DFT results

compound; symmetry; system; method; surface energy γ [J/m²]
Nb₂Co₃Ga; P6₃/mmc; (101̄0)-oriented surface; DFT (r2SCAN); 2.5
SrCeO3; Pnma; (121) surface; DFT (r2SCAN); 0.9
silver gallium oxide; Pna2₁; (210)-oriented surface; DFT (r2SCAN); 1.0
MnFeCo₂; P4/mmm; (310)-oriented surface; DFT (r2SCAN); 2.7
Ba2BiInSe5; Cmc21; (112) surface; DFT (r2SCAN); 0.5
monazite terbium orthophosphate; -; (001)-oriented surface; DFT (r2SCAN); 0.8
Ta₆Nb₅; C2/m; (403̄)-oriented surface; r2SCAN+rVV10; 2.7
Li₂Tl₂GeTe₄; Ibam; (001)-oriented surface; r2SCAN+rVV10; 0.3